First-principles data

[DFT (PBE)] orthorhombic In2GaSb3 in #20: ΔE vs. I-4m2 order = -5.926 meV per atom
[revPBE] orthorhombic ScGeSbTe4 in #66: ΔE vs. I-4m2 order = 12.58 meV per atom
[PBE+D3(BJ)] orthorhombic SrAl3Ga in #65 (remark: doubtful: it includes the strain energy of another functional's geometry): ΔE vs. I-4m2 order = -33.83 meV per atom
[SCAN] orthorhombic Al3PAs2 in #20 (remark: doubtful: it includes the strain energy of another functional's geometry): ΔE vs. I-4m2 order = -1.851 meV per atom
[DFT (PBE)] orthorhombic GeScInTe4 in #66 (remark: doubtful): ΔE vs. I-4m2 order = -0.421 meV per atom
[DFT (LDA)] Y2ScInN4 in Cccm (remark: doubtful: it includes the strain energy of another functional's geometry): ΔE vs. I-4m2 order = -5.786 meV per atom
[DFT (PBEsol)] GeSc2Te4 in Cmme: ΔE vs. I-4m2 order = 7.929 meV per atom
[rSCAN] orthorhombic PbSi2Ge3 in #20 (remark: doubtful: it includes the strain energy of another functional's geometry): ΔE vs. I-4m2 order = -22.14 meV per atom
[DFT (PBE)] monoclinic HfCoNiSi2 in #5 (remark: doubtful: it includes the strain energy of another functional's geometry): ΔE vs. I-4m2 order = -11.17 meV per atom
[DFT (r2SCAN)] GeScBiTe4 in Cccm: ΔE vs. I-4m2 order = -14.83 meV per atom
[DFT (PBE)] MgZn2O3 in C2221: ΔE vs. I-4m2 order = -1.866 meV per atom
[GFN1-xTB (tight binding)] SnBi2Te4 in Cccm: ΔE vs. I-4m2 order = 17.25 meV per atom
[Stillinger-Weber (force field)] Cd2HgTe3 in C2221: ΔE vs. I-4m2 order = -0.002 meV per atom
[hybrid DFT (HSE06)] Hg3SeTe2 in C2221 (remark: doubtful: it includes the strain energy of another functional's geometry): ΔE vs. I-4m2 order = -2.567 meV per atom
[r2SCAN+D4] orthorhombic In3Sb2As in #21 (remark: doubtful: it includes the strain energy of another functional's geometry): ΔE vs. I-4m2 order = -1.708 meV per atom
[DFT (r2SCAN)] orthorhombic In3PAs2 in #20: ΔE vs. I-4m2 order = -1.566 meV per atom
[DFT (PBEsol)] Ti3Pt3Ge2Si in C222 (remark: doubtful: it includes the strain energy of another functional's geometry): ΔE vs. I-4m2 order = -0.713 meV per atom
[DFT (r2SCAN)] tetragonal NaAgPdH4 in #131 (remark: doubtful: it includes the strain energy of another functional's geometry): ΔE vs. I-4m2 order = 1.568 meV per atom
[LAK] monoclinic CaMgNH in #5 (remark: doubtful: it includes the strain energy of another functional's geometry): ΔE vs. I-4m2 order = -104.2 meV per atom
[PET-OMAD-S (machine-learned potential)] Al2BP3 in C222: ΔE vs. I-4m2 order = -39.28 meV per atom
[RPBE+D3] orthorhombic Ga3As2Sb in #22, Imm2-ordered (remark: doubtful: it includes the strain energy of another functional's geometry): ΔE vs. I-4m2 order = -0.010 meV per atom